MS-B86bl predicts that Mg5Pd [P4/mmm] has a formation energy of -0.25 eV/atom.